Simulation summary

Task: estimate the r2SCAN+rVV10 result for Na₄(BH₄)₃Br [I-42m].
Answer: enthalpy of formation -0.5 eV per atom